ZnGa5Al6 in C2/m | r2SCAN | permittivity at 633 nm (ε1): -62 | permittivity at 633 nm (ε2): 21
AlNi₄La in P-6m2 | r2SCAN | permittivity at 633 nm (ε1): -5.6 | permittivity at 633 nm (ε2): 20
Au₂RhSc in I4/mmm | r2SCAN | permittivity at 633 nm (ε1): 8.6 | permittivity at 633 nm (ε2): 24
GaAuPd₂ in P4/mmm | r2SCAN | permittivity at 633 nm (ε1): -11 | permittivity at 633 nm (ε2): 30
Ru₄NdB₄ in I4₁/acd | r2SCAN | permittivity at 633 nm (ε1): 5.3 | permittivity at 633 nm (ε2): 29
Ni₂B in C2/m | r2SCAN | permittivity at 633 nm (ε1): -5.3 | permittivity at 633 nm (ε2): 20
Bi₂Ag₂Ca in Cmcm | r2SCAN+rVV10 | permittivity at 633 nm (ε1): -5.1 | permittivity at 633 nm (ε2): 8.3
Sn₈Ni₃Mg₄ in P-4m2 | r2SCAN | permittivity at 633 nm (ε1): -14 | permittivity at 633 nm (ε2): 24
SnInPd₅ in P4/mmm | r2SCAN | permittivity at 633 nm (ε1): -13 | permittivity at 633 nm (ε2): 21
FeMnNbTi in P4mm | r2SCAN | permittivity at 633 nm (ε1): 16 | permittivity at 633 nm (ε2): 37
Zn₉Ni₂La in I4₁/amd | r2SCAN | permittivity at 633 nm (ε1): -4.4 | permittivity at 633 nm (ε2): 24
LaY2MgAu4 in R-3m | r2SCAN | permittivity at 633 nm (ε1): -12 | permittivity at 633 nm (ε2): 13
Al₃CuPd₁₂ in P4/mmm | r2SCAN | permittivity at 633 nm (ε1): -8.6 | permittivity at 633 nm (ε2): 23
Pd₄Li₁₅ in I-43d | r2SCAN | permittivity at 633 nm (ε1): -9.7 | permittivity at 633 nm (ε2): 5.6
InMgYCa in F-43m | r2SCAN | permittivity at 633 nm (ε1): -2.3 | permittivity at 633 nm (ε2): 21
La3Ni4Al7 in C2/m | r2SCAN | permittivity at 633 nm (ε1): -6.1 | permittivity at 633 nm (ε2): 19
MgCuZn4 in Pmma | r2SCAN | permittivity at 633 nm (ε1): -14 | permittivity at 633 nm (ε2): 30
CrAl3 in Pm-3m | r2SCAN | permittivity at 633 nm (ε1): 4.6 | permittivity at 633 nm (ε2): 26
CoSn2 in C2/m | r2SCAN | permittivity at 633 nm (ε1): 3.6 | permittivity at 633 nm (ε2): 21
Ti3TaSe8 in R-3m | r2SCAN+rVV10 | permittivity at 633 nm (ε1): -0.23 | permittivity at 633 nm (ε2): 6.8
Ir₃Nb₁₂Ta in Pmmm | r2SCAN | permittivity at 633 nm (ε1): -3.4 | permittivity at 633 nm (ε2): 37
Th₅GaSe₄ in I4/m | r2SCAN+rVV10 | permittivity at 633 nm (ε1): -4.0 | permittivity at 633 nm (ε2): 9.1
ZnCu₆Mg₅ in Immm | r2SCAN | permittivity at 633 nm (ε1): -10 | permittivity at 633 nm (ε2): 20
Ba8RhPdPt2 in Cmmm | r2SCAN | permittivity at 633 nm (ε1): -3.6 | permittivity at 633 nm (ε2): 8.8
LaPd2Sn in Pnma | r2SCAN | permittivity at 633 nm (ε1): -0.88 | permittivity at 633 nm (ε2): 21
Al₅Pd in I4/mcm | r2SCAN | permittivity at 633 nm (ε1): -3.1 | permittivity at 633 nm (ε2): 35
Al₁₂Ga₂Zn₅ in Immm | r2SCAN | permittivity at 633 nm (ε1): -31 | permittivity at 633 nm (ε2): 43
GaNi₈Sc₃ in R3m | r2SCAN | permittivity at 633 nm (ε1): -8.3 | permittivity at 633 nm (ε2): 20
Al₁₂Mo in Im-3 | r2SCAN | permittivity at 633 nm (ε1): -12 | permittivity at 633 nm (ε2): 50
GaIn₃Ag₄Sr₂ in P-4m2 | r2SCAN | permittivity at 633 nm (ε1): -16 | permittivity at 633 nm (ε2): 8.9
Ga₄ZnPt₃Sr₂ in P-4m2 | r2SCAN | permittivity at 633 nm (ε1): -9.6 | permittivity at 633 nm (ε2): 15
La3Rh4Bi2Sb2 in P-3m1 | r2SCAN | permittivity at 633 nm (ε1): 1.3 | permittivity at 633 nm (ε2): 16